free-standing ZrO2 slab (parent phase: polar orthorhombic Pca21, orientation: (001), cation layers: 2), polar along c, both faces bare and identified by their as-cleaved polarity
functional: LDA on r²SCAN+rVV10 geometries
remark: not checked against measurements; the film left that phase as it relaxed, and what it became depends on the search
surface excess energy per unit area relative to the parent crystal, averaged over both sides: 1.550 J m-2
relative energy ΔE referenced to monoclinic P21/c bulk: 1330.9 meV per cation
vacuum level offset ΔE_vac (positive polar face minus negative polar face): 0.00 eV

(0001)-oriented LaF3 surface, ligand transfer F* + SiCl2(CH3)2 → Cl* + SiFCl(CH3)2, which hands Cl to a top La atom (originally bonded to 9 F), surface area of 1.33 nm² per cell
functional: rev-vdW-DF2//r²SCAN+rVV10
remark: not checked against measurements
adsorption energy before reaction (negative if bound): -0.55 eV

intermetallic RuAl in Pm-3m, #221, freestanding [111]-oriented nanowire, 0.96 nm in diameter,, 28 atoms per unit cell, composition Al14Ru14, T = 300 K, transport along the wire axis
functional: PBEsol on rescaled r²SCAN geometries
remark: not checked against measurements; functionals differ widely on its moments
ballistic quantum conductance at ΔE_F = -0.2 eV: 5.84 G₀
ballistic quantum conductance at ΔE_F = -0.1 eV: 6.09 G₀
ballistic quantum conductance at ΔE_F = +0.1 eV: 5.59 G₀
ballistic quantum conductance at ΔE_F = +0.2 eV: 3.91 G₀

hydroxylated α-quartz SiO2(0001) (9.7 geminal silanols/nm²), ordered monolayer of the silanetriol C11H26O3Si (O-H* + R-Si(OH)3 → O-Si(OH)2R* + H2O, R = undecyl), Γ = 4.87 molecules nm⁻², 1/cell
functional: rev-vdW-DF2
remark: this kind of calculation missed its lab check; such changes were mostly too negative; the silanes aren't cross-linked; includes a rearrangement of the surface
ΔWF upon coating (vacuum-level offset, band bending not included): -1.33 eV

Hf0.5Zr0.5O2 (polar orthorhombic Pca2₁) doped with Ga on 6.25% of the cation sublattice and charge-balanced by vacancies on 1.56% of O sites, film orientation (111), biaxial strain +2%, alloy model: one Hf15Zr15Ga2O63 SQS, domain state: single, tensor axes: 1 = long axis, 3 = P direction from the fluorite reference
functional: r²SCAN+rVV10
remark: not checked against measurements
stiffness matrix element C44: 74 GPa
stiffness matrix element C55: 42 GPa
stiffness matrix element C66: 94 GPa

the reaction Ni(CH2CHCH2)* → Ni(CH2CCH2)* + H* on Ni-terminated δ-Ni2Si(100) (axes b < a < c)
functional: optB88-vdW//rev-vdW-DF2
remark: the same calculation in rev-vdW-DF2 missed its lab check; the barrier may be too low, as DFT didn't follow the whole path
activation energy from the adsorbed reactant: 1.00 eV

gas-phase reaction IrBr2 → IrBr + Br
functional: a collision-limit estimate on ωB97M(2)//PBE0-D3(BJ)
remark: not checked against measurements; spin-orbit coupling is treated only roughly
upper bound on log10(k∞/s⁻¹) at 200 °C: -20.9
upper bound on log10(k∞/s⁻¹) at 300 °C: -14.3
upper bound on log10(k∞/s⁻¹) at 400 °C: -9.7

A-type La2O3, Ge_La–V_O complex, most stable geometry for each charge state
functional: HSE
remark: an unsure charge correction; not checked against measurements
relaxation volume ΔV_rel of the +3 charge state, Fermi energy at the valence band edge: 4.2 Å^3
V_rel (q = +3, E_F = CBM): 6.7 Å^3

hcp Co in P63/mmc, C migration by the interstitial mechanism, path: the lowest for long-range travel within one plane
functional: RPBE
remark: this method missed its lab check
diffusion barrier at -1.5% volume change under isotropic (hydrostatic) strain: 1.331 eV
diffusion barrier at +1.5% volume change under isotropic (hydrostatic) strain: 1.266 eV
E_m at -2% biaxial (001) in-plane strain: 1.201 eV
E_m at +2% biaxial (001) in-plane strain: 1.360 eV
E_m under [100] uniaxial stress at -1% strain (most favourable orientation): 1.266 eV
E_m under [100] uniaxial stress at +1% strain (most favourable orientation): 1.268 eV

CO/CoSi2(111) adlayer system with Si termination, in-plane cell area 1.12 nm²
functional: rev-vdW-DF2
remark: at best metastable in rev-vdW-DF2; a forced packing, past saturation
work function at a coverage of 13.5 per nm²: 5.37 eV
mean net charge per adsorbate from Bader analysis, coverage 13.5 per nm²: -0.47 e

Ga2O3 in the amorphous phase, O atom (bonded to 3 Ga; 2.31 Å from the defect) at an O vacancy holding one H (charge -1; as H on metal; the missing O was bonded to 4 Ga; nearest metals Ga at 1.9 Å, Ga at 2.1 Å, Ga at 2.2 Å, Ga at 2.3 Å and Ga at 3.2 Å)
functional: r²SCAN
remark: not checked against measurements; a learned potential made the glass; metals trap two of the electrons, and in HSE06 such forms are almost never as stable as charge +1; without the cell's charged background, about 0.2 eV higher per unit of positive charge; with the core hole its sign may differ
O 1s binding energy shift in the initial-state approximation, relative to the O mean in the pristine film: -0.11 eV
initial-state ΔBE(O 1s) vs. the same atom without the defect: 0.64 eV

beta-Si3N4, H_i, +1 charge state, 1 × 10²⁰ defects per cm³, excluding scattering by free carriers, isotropic average
functional: HSE06 (partly with r²SCAN force constants) + T-matrix and Boltzmann transport
remark: the same calculation in r2SCAN missed its lab check on dopants that give free carriers; the defect's scattering is probably a little low; this method makes the pure crystal's conductivity far too high; a defect's relative effect may be much too large
reduction in lattice thermal conductivity at 300 K: 14 %

SiH3SiH2 on the (0001) surface of ruthenium precovered with 11.8 oxygen atoms per nm², in-plane cell area 1.02 nm²
functional: optB88-vdW//rev-vdW-DF2
remark: the same calculation in rev-vdW-DF2 missed its lab check on clean surfaces
ΔE_f [SiH4(g)/H2(g) reference]: -0.88 eV

BN in F-43m, #216, Li_i, in the q = +1 charge state
functional: r²SCAN
separation between the lithium atom and each of its 4 nearest nitrogen atoms: 1.62 angstrom
Li–N stretching force constant for the 4 nearest N neighbors: 15.1 eV/Å²
separation between the lithium atom and each of its 6 nearest boron atoms: 1.90 angstrom
Li–B stretching force constant for the 6 nearest B neighbors: 6.9 eV/Å²

Mo in Im-3m, in uniaxial strain normal to (110), lateral lattice held
functional: r²SCAN
relative change in volume ΔV/V_0 under 1.2% tensile strain: 1.2 %
relative change in volume ΔV/V_0 under 3% tensile strain: 3.0 %
relative change in volume ΔV/V_0 under 6% tensile strain: 6.0 %
relative change in volume ΔV/V_0 under 9% tensile strain: 9.0 %
relative change in volume ΔV/V_0 under 12% tensile strain: 12.0 %
relative change in volume ΔV/V_0 under 15% tensile strain: 15.0 %

Ti substituting for Ni at the Σ3 (112)[1-10] symmetric tilt grain boundary in CsCl-type NiAl, one solute atom per 0.80 nm²
functional: r²SCAN
remark: not checked against measurements
Rice-Wang change in cleavage work per impurity atom (negative when embrittling), impurity at its minimum-energy site on either cleaved surface: -0.60 eV
change in work of separation per area, solute in the most favourable surface site on either side of the fracture: -0.12 J m-2
surface segregation energy from a substitutional site in bulk NiAl, solute at its most stable site on either fracture surface (negative if bound): -1.26 eV

OH-terminated amorphous Al2O3 (7.2 OH nm⁻²), reaction [C5H7O2]* + MoOCl4 → Cl* + [C5H7O2]MoOCl3* at a full inhibitor layer of acetylacetone (enol) (bound by Hacac + OH* → C5H7O2* + H2O; 3.6 per nm²), 1.11 nm² supercell, gas pressure 10 Pa
functional: transition-state theory on r²SCAN+rVV10
remark: not checked against measurements; a higher saddle may lie on the way; a product has no bond to the surface, and might desorb; an unconfirmed saddle; one patch of a glass that a learned potential made; the adsorbed precursor is ionized, so this holds only at about one per cell; the slab has a lower form; with estimated vibrations
base-10 logarithm of the per-site net rate in s⁻¹ at 250 °C, assuming no competing reactions: -22.2
base-10 logarithm of the per-site net rate in s⁻¹ at 400 °C, assuming no competing reactions: -17.4
base-10 logarithm of the per-site net rate in s⁻¹ at 550 °C, assuming no competing reactions: -14.3

wurtzite AlN doped with 33.3% Sb on the cation sites, stress-free, Al32Sb16N48 SQS supercell, one configuration
functional: DFT-LDA
remark: the gap is narrow, which makes responses unsure
piezoelectrically stiffened longitudinal sound velocity along the c axis: 7.32 km/s

SiH3Cl(ads) → SiH2Cl(ads) + H(ads) on Si-terminated IrSi(011) (axes b < a < c)
functional: harmonic transition-state theory on r²SCAN+rVV10//rev-vdW-DF2
remark: the same calculation in rev-vdW-DF2 missed its lab check on barriers
log10 k_f(200 °C) in s⁻¹: 12.1
log10 k_f(300 °C) in s⁻¹: 12.0
log10 k_f(400 °C) in s⁻¹: 11.9
log₁₀(k_−1/s⁻¹), reverse step, per site with θ = 1 for each reacting adsorbate, T = 300 °C: -3.8
log10 of the reaction probability per gas-surface collision at 300 °C: -0.1

scandium aluminum nitride (ScAl7N8) in Cm, #8, Mo_i, alloy with an ordered atomic arrangement
functional: r²SCAN
remark: the spin is unsure; a lower state may be missing
on-site magnetic moment of Mo in the +3 charge state, integrated over the PAW sphere: 2.15 μ_B
on-site magnetic moment of Mo in the +2 charge state, integrated over the PAW sphere: 1.43 μ_B
on-site magnetic moment of Mo in the +1 charge state, integrated over the PAW sphere: 0.73 μ_B

the reactant complex of the gas-phase abstraction TiBr4 + SiCl3 → TiBr3 + SiBrCl3, doublet
functional: ωB97M-V//ωB97X-D3(BJ)
remark: not checked against measurements
enthalpy relative to the separated reactants at 298 K: -23.5 kJ/mol

a-InGaZnO4 with interstitial H, 64 electron-trapping sites sampled, Fermi level at the CBM
functional: HISS
remark: a learned potential made the glass
percentage of sites favoring the +1 charge state energetically: 95 %
percentage of sites favoring the -1 charge state energetically: 5 %

bare InAs(110), reaction HfCl4 → HfCl3* + Cl* (dissociative adsorption), 1.57 nm² cell
functional: transition-state theory on ωB97M-V//r²SCAN+rVV10
remark: r2SCAN+rVV10 missed its lab check on barriers
log10 of the rate constant in s⁻¹ from the adsorbed state at 100 °C: 5.4
log10 of the rate constant in s⁻¹ from the adsorbed state at 200 °C: 7.0
log10 of the rate constant in s⁻¹ from the adsorbed state at 300 °C: 8.0
log10 of the rate constant in s⁻¹ from the adsorbed state at 400 °C: 8.7

amorphous Ga-Zn mixed oxide with a molar Ga-to-Zn ratio of 1:1, O atom (neighbours Ga at 1.84 Å (which has 4 O), Ga at 1.84 Å (4 O), Zn at 2.03 Å (4 O); 2.49 Å from the defect) at interstitial H (charge 0; as H on metal; nearest metals Zn at 1.7 Å, Zn at 1.8 Å, Ga at 3.2 Å, Ga at 3.3 Å and Ga at 3.3 Å)
functional: HSE06 on r²SCAN geometries
remark: a learned potential made the glass; the structure isn't a minimum in HSE06; this form is never the stable one in HSE06
s-projected atomic spin population (PAW sphere): 0.004 electrons
α minus β p-electron population in the atom's PAW sphere: 0.062 electrons

gaseous In(C5Me5), name: (pentamethylcyclopentadienyl)indium
functional: ωB97X-D3(BJ)
net Hirshfeld charge on the In atom: 0.18 e
Hirshfeld charge on the pentamethylcyclopentadienyl ligand: -0.18 e

amorphous indium gallium zinc oxide with an atomic ratio of In:Ga:Zn = 1:4:1, O atom (bonded to 1 In and 3 Ga; 3.05 Å from the defect) at an O vacancy (charge 0; the missing O was bonded to 1 In and 2 Ga; nearest metals Ga at 1.3 Å, Ga at 1.7 Å, In at 2.5 Å, Ga at 3.1 Å and Ga at 3.4 Å)
functional: LAK on r²SCAN geometries
remark: such values missed their lab check; a learned potential made the glass
¹⁷O C_Q: 1.69 MHz

perovskite SrTiO3 with 4 Sr replaced by Ba in a supercell of 8 formula units, one quasi-random cell, (001) film clamped to the lattice of SrRuO3, space group P42mc, pseudocubic axes a ≤ b
functional: DFT-LDA
remark: not checked against measurements; for one orientation of the dopants; the cell is polar, so this may be a frozen ferroelectric's response; omits the quantum motion that keeps real SrTiO3 non-polar; includes local shifts around the defects
P_ionic from formal oxidation states: 16.4 μC/cm2

surface-bound cyclohexa-1,3-diene on the (111) facet of Cu, chd: 1,3-cyclohexadiene
functional: detailed balance with unit sticking on rev-vdW-DF2
remark: this method missed its lab check on binding energies
base-10 logarithm of the desorption rate constant in s⁻¹ at 200 °C: 9.4
base-10 logarithm of the desorption rate constant in s⁻¹ at 300 °C: 10.6
base-10 logarithm of the desorption rate constant in s⁻¹ at 400 °C: 11.4

isolated slab with 8 metal-atom layers built from bulk P21/c HfO2 in the (-101) orientation, each face with 3 O exchanged for NH per 35 Å²
functional: r²SCAN+rVV10
remark: not checked against measurements
mean metal–ligand bond distance ⟨d⟩ in metal layer 1 numbered from the surface and averaged over the two faces: 2.125 angstrom
mean metal–ligand bond distance ⟨d⟩ in metal layer 2 numbered from the surface and averaged over the two faces: 2.143 angstrom
mean metal–ligand bond distance ⟨d⟩ in metal layer 3 numbered from the surface and averaged over the two faces: 2.142 angstrom
mean metal–ligand bond distance ⟨d⟩ in metal layer 4 numbered from the surface and averaged over the two faces: 2.126 angstrom

neutral loss of SiH3 on electron ionization of gas-phase Ti(SiH3)4 (giving rearranged Ti(SiH3)3⁺ + 2e⁻)
functional: CCSD(T)//ωB97X-D3(BJ)
remark: not checked against measurements
thermochemical reaction threshold ΔE(0 K): 7.58 eV

hafnium zirconium oxide (HfZrO4) in Pc, #7, H_i–O_i complex, polar ortho. phase, Hf and Zr (001) planes stacked alternately, O site of coordination number 3, net charge -1, C1 defect symmetry
functional: r²SCAN
remark: further local modes may be missing
H···O distance from the defect H atom to the nearest acceptor it points toward: 1.605 angstrom
O-H bond distance at the defect site: 0.985 angstrom
total spin moment m_spin: 0 μ_B

Pt grown pseudomorphically on Os(0001)
functional: GGA-PBEsol
remark: the same calculation in r2SCAN+rVV10 missed its lab check on wetting
incremental formation energy per atom of layer 1 vs. unstrained bulk metal (negative values indicate wetting): -0.67 eV
layer 2 addition energy per atom, relative to the equilibrium bulk metal: -0.01 eV
layer 3 addition energy per atom, relative to the equilibrium bulk metal: 0.08 eV
Δγ = (E_ML/sub − E_sub − N E_bulk)/A: -1.66 J m-2
energy change per atom on swapping the first monolayer with the substrate's outermost layer: 1.14 eV